{"formula": "monoclinic ordered W0.5Mo0.5O3", "sg": "Pm", "xc": "perturbation theory for phonon-assisted absorption (PBEsol, moved to HSE06's band edges)", "indirect (phonon-assisted) absorption coefficient slightly above the bandgap [per cm]": 362.9, "phonon-assisted absorption coefficient at Eg + 0.2 eV and 10 K [per cm]": 220.0}